Calculated properties

Ga3AlN4 in P-43m, neutral Al vacancy, 32-atom cell / WC / total magnetic moment per cell 3 Bohr magnetons / maximum site-projected spin moment 0.612 Bohr magnetons
YGaAl2N4 in P-42m, neutral Y vacancy, 32-atom cell / DFT-PBEsol / total magnetic moment per cell 3 Bohr magnetons / maximum site-projected spin moment 0.318 Bohr magnetons
Mg2 O3 Zn1 in P$\bar{6}$m2, copper replacing magnesium (site 2 of 3), doped with 25% copper / PBE+U / total magnetic moment per cell 1 Bohr magnetons / maximum site-projected spin moment 0.753 Bohr magnetons
ferroelectric LiTaO$_3$ in R3c, molybdenum replacing tantalum, 1 in every 8 substituted / DFT-PBE / total magnetic moment per cell 0.998 Bohr magnetons
Al1 O3 Y1 in Imma, neutral vacant yttrium site, supercell of 40 atoms / optB88-vdW (remark: doubtful) / total magnetic moment per cell 0.001 Bohr magnetons / maximum site-projected spin moment 0.001 Bohr magnetons
Al5 Ga1 N6 in P31m, neutral gallium on the nitrogen site (site 1 of 3), supercell of 36 atoms / DFT (LDA) / total magnetic moment per cell 2 Bohr magnetons / maximum site-projected spin moment 0.919 Bohr magnetons
In1 O4 Sc1 Zn1 in R3m, boron replacing zinc, 1 in every 4 substituted / DFT-PBEsol (remark: doubtful) / total magnetic moment per cell 0.123 Bohr magnetons / maximum site-projected spin moment 0.028 Bohr magnetons
Al1 As1, cadmium replacing aluminum, 1 in every 27 substituted / DFT-HSE06 (remark: doubtful) / total magnetic moment per cell 1 Bohr magnetons
α-cristobalite SiO2 in P41212, B substituting for Si, 1 in 8 / DFT-PBE / total magnetic moment per cell 1 Bohr magnetons / maximum site-projected spin moment 0.139 Bohr magnetons
Hf1 I2 N2 Zr1 in R3m, neutral vacant zirconium site, supercell of 24 atoms / DFT-PBEsol / total magnetic moment per cell 0.000 Bohr magnetons / maximum site-projected spin moment 0.000 Bohr magnetons
2H ε-GaSe, iron replacing gallium (site 2 of 2), 1 in every 16 substituted / DFT (LDA) (remark: doubtful: the moment doesn't fit the electron count, so bands are partly filled on this k-mesh) / total magnetic moment per cell 3.818 Bohr magnetons / maximum site-projected spin moment 3.418 Bohr magnetons
S2 Se1 Zn3 in Cm, phosphorus replacing selenium (site 2 of 2), 1 in every 6 substituted / DFT (LDA) (remark: doubtful) / total magnetic moment per cell 0.000 Bohr magnetons / maximum site-projected spin moment 0.000 Bohr magnetons